magnesium carbide (Mg2C) (Fm-3m, no. 225), [111] axis strained uniaxially by +1%
functional: PET-OMat-S (machine-learned potential)
strain energy per atom: 0.373 meV atom⁻¹
uniaxial normal stress (compression negative): 0.904 GPa

Co4NiCu3 intermetallic (R-3m, no. 166), ε_biax = +1% in the (10-10) plane, all other strains zero
functional: GGA-PBEsol
remark: doubtful
strain energy per atom: 2.892 meV atom⁻¹

zirconium nickel sulfide (Zr2NiS4) (Cm, no. 8), [010] axis strained uniaxially by -4.5%
functional: r²SCAN
strain energy per atom: 20.39 meV atom⁻¹
uniaxial normal stress (compression negative): -7.527 GPa

SrHg2InBi (C2/m), +2% biaxial strain in the (010) plane
functional: MACE-MPA-0 (machine-learned potential)
strain energy per atom: 2.579 meV atom⁻¹
direction-averaged in-plane stress σip (positive for tension): 0.675 GPa

Ge6SSe3Te2 (P3m1, no. 156), ε_biax = +3% in the (0001) plane, all other strains zero
functional: r²SCAN
remark: doubtful: two programs disagree under PBEsol
strain energy per atom: 15.48 meV atom⁻¹

In7GaP5Sb3 (R3m), +1.5% biaxial strain in the (0001) plane, other dimensions held
functional: MACE-MPA-0+D3(BJ) (machine-learned potential)
strain energy per atom: 5.279 meV atom⁻¹
direction-averaged in-plane stress σip (positive for tension): 1.931 GPa

PbSnSeTe (Pmm2, no. 25), under biaxial strain of +2.4% in the (001) plane
functional: SOGGA
strain energy per atom: 9.131 meV atom⁻¹
direction-averaged in-plane stress σip (positive for tension): 2.080 GPa

ordered Sn0.5Si0.5C3 (Amm2, no. 38), [010] axis strained uniaxially by -1%
functional: rev-vdW-DF2
strain energy per atom: 0.115 meV atom⁻¹
uniaxial normal stress (compression negative): -0.186 GPa

Al5BNP3As2 (Pm), +2% biaxial strain in the (100) plane
functional: PET-MAD-S 1.6 (machine-learned potential)
strain energy per atom: 8.266 meV atom⁻¹
direction-averaged in-plane stress σip (positive for tension): 3.656 GPa

Mn6NiBi2 intermetallic (P-62m, no. 189), ε_biax = -3% in the (10-10) plane, all other strains zero
functional: MACE-MPA-0 (machine-learned potential)
strain energy per atom: 15.82 meV atom⁻¹
direction-averaged in-plane stress σip (positive for tension): -5.469 GPa

Sc5Co intermetallic (C2/m, no. 12), under biaxial strain of +1% in the (001) plane
functional: PET-OMat-S (machine-learned potential)
strain energy per atom: 1.530 meV atom⁻¹
direction-averaged in-plane stress σip (positive for tension): 1.116 GPa

ordered In0.8Ga0.2Sb0.4As0.6 (Cm, no. 8), under biaxial strain of -1% in the (100) plane
functional: MACE-MPA-0 (machine-learned potential)
strain energy per atom: 1.672 meV atom⁻¹
direction-averaged in-plane stress σip (positive for tension): -0.869 GPa